DFT results

Within r2SCAN molecular dynamics, one impact of a neutral 25 eV Ar atom on α-quartz SiO$_{2}$(0001) with 9.7 geminal silanol groups/nm², dosed with 2.8 HCl/nm² (incident along the normal, aimed at a point 0.1 Å from the highest Si atom, on a line that passes 1.83 Å from H 1.2 Å above the top and 1.46 Å from H 0.7 Å above the top, slab at 0 K, depths below the host's highest atom, negative above it) (remark: one trajectory, not a mean) is found to have a projectile depth position (t = 1.2 fs) of -4.96 Å, a projectile depth position (t = 7.1 fs) of -4.31 Å, a projectile depth position (t = 13 fs) of -3.66 Å, a projectile depth position (t = 19 fs) of -3.02 Å, a projectile depth position (t = 25 fs) of -2.37 Å and a projectile depth position (t = 31.1 fs) of -1.74 Å. one S atom on free-standing monolayer h-BN with a mono-H-terminated tetravacancy (one N and its three neighbours removed, 6 terminated rim atoms) (at its deepest site) was studied in r2SCAN+rVV10, where its absolute height relative to the sheet midplane equals 1.98 Å, its Bader charge q on the S atom equals -0.26 e, its magnetic moment in the PAW sphere of S equals 0.00 μ_B, its nearest-neighbor distance from guest S to sheet N equals 1.84 Å, its maximum displacement of the membrane atoms equals 0.54 Å and its total magnetic moment equals 0.00 μ_B. An ordered monolayer of the carboxylic acid C13H10O2 (R-COOH → RCOO* + ½ H2, R = biphenyl-4-yl) on pristine (111) facet of Au (4.58 molecules per nm², 2 per cell) was studied in rev-vdW-DF2 (remark: this kind of calculation missed its lab check; such tilts were far too large; without the herringbone reconstruction), where its tail tilt ⟨θ⟩ from the surface normal equals 10.5 deg. An O atom (bonded to 1 In and 2 Ga at 1.84 to 2.20 Å) in amorphous In-Ga-Zn oxide (In:Ga:Zn = 1:4:1) (defect-free, quenched sample 7) was studied in r2SCAN (remark: such values missed their lab check; a learned potential made the glass), where its ¹⁷O C_Q equals 5.33 MHz and its electric-field-gradient (EFG) asymmetry η equals 0.30.